Simulation summary

At the DFT (PBEsol) level, CsV3Sn3Sb2 (P3m1) shows a crystal density of 6.11 g/cm³ and a N(EF) of 0.31 per eV per atom. According to r2SCAN+U, NiAuF6 (P-1) has a crystal density of 6.13 g/cm³ and an energy above the convex hull of competing phases of 2 meV/atom. According to r2SCAN+D4, (PF3)(P2O2F4) (P1) has a crystal density of 2.25 g/cm³ and an energy above the convex hull of competing phases of 58 meV/atom. According to r2SCAN+U, Cs4Rb3Fe2F11 (I4mm) has a crystal density of 4.46 g/cm³ and an energy above the convex hull of competing phases of 3 meV/atom. Experiment gives ReO2 (orthorhombic, Pbcn) a density of 11.4 g/cm³ (298 K). At the DFT (PBE) level, ReO2 (I4/mcm) shows a crystal density of 12.05 g/cm³, an energy above the convex hull of competing phases of 1016 meV/atom, an atomisation energy per atom of 5.17 eV per atom and a N(EF) of 0.58 per eV per atom. In experiments on Cu(IO3)2 (monoclinic), the density is 5.241 g/cm³ (288 K). According to r2SCAN+rVV10, Cu(IO3)2 (P21/m) has a crystal density of 5.43 g/cm³, an energy above the convex hull of competing phases of -55 meV/atom and an atomisation energy per atom of 3.14 eV per atom. According to r2SCAN+rVV10, Ag2TiBr6 (R-3) has a crystal density of 5.12 g/cm³ and an atomisation energy per atom of 3.13 eV per atom. At the r2SCAN meta-GGA level, CaPt5Zn2 (I4/mmm) shows a crystal density of 15.28 g/cm³, an energy above the convex hull of competing phases of 109 meV/atom, an atomisation energy per atom of 4.80 eV per atom and a N(EF) of 0.41 per eV per atom. At the r2SCAN+rVV10 level, SrGeO2(OH)2 (Cc) shows a crystal density of 4.12 g/cm³, an energy above the convex hull of competing phases of -7 meV/atom and an atomisation energy per atom of 4.79 eV per atom. According to r2SCAN meta-GGA, CsMgCd (I-42m) has a crystal density of 3.57 g/cm³, an energy above the convex hull of competing phases of 130 meV/atom, an atomisation energy per atom of 1.09 eV per atom and a N(EF) of 0.23 per eV per atom. At the r2SCAN meta-GGA level, Ba2Ag(PO4)2 (C2/m) shows a crystal density of 4.38 g/cm³, an energy above the convex hull of competing phases of -6 meV/atom and an atomisation energy per atom of 5.39 eV per atom. According to r2SCAN+rVV10, Rb2Ba3Cu2Sb2S10 (C2/m) has a crystal density of 4.36 g/cm³, an energy above the convex hull of competing phases of -7 meV/atom and an atomisation energy per atom of 4.04 eV per atom. At the r2SCAN meta-GGA level, WMoNi2Si2 (Cmc21) shows a crystal density of 10.35 g/cm³, an atomisation energy per atom of 5.84 eV per atom and a N(EF) of 0.44 per eV per atom. Measurements on VF3 (R-3c) find a cohesive energy of 5.09 eV per atom (heats of formation). Measurements on VF3 (hexagonal, R-3c) find a density of 3.363 g/cm³. At the r2SCAN meta-GGA level, VF3 (P21/c) shows a crystal density of 3.62 g/cm³, an energy above the convex hull of competing phases of 42 meV/atom and an atomisation energy per atom of 5.07 eV per atom. According to r2SCAN meta-GGA, MgTi2Rh5Pd4 (Pmm2) has a crystal density of 10.17 g/cm³, an energy above the convex hull of competing phases of 29 meV/atom, an atomisation energy per atom of 5.14 eV per atom and a N(EF) of 0.64 per eV per atom. At the r2SCAN+U level, NaCrTcO4 (Cmc21) shows a crystal density of 5.41 g/cm³ and an energy above the convex hull of competing phases of 75 meV/atom.